DFT results

At the MACE-MPA-0 (machine-learned potential) level, HfSi7C8 (space group #156) shows a lowest optical phonon at the zone centre (negative if imaginary) of -25.40 cm⁻¹.